Calculated properties

## IrRhCuSi in F-43m
PBEsol results
bulk modulus B_0: 271 GPa

## La2Rh4NiPtB2 in I4/mmm
PBEsol results
bulk modulus B_0: 181 GPa

## KLi2Bi in Pmmn
PBEsol results
formation enthalpy: -0.50 eV per atom

## PtAu in R-3m, at the lattice parameters of PtPd
HSE06 results
electronic density of states near the Fermi level (within about 0.2 eV): 0.331 states/eV per atom
mean Fermi speed: 10.51 10⁵ m/s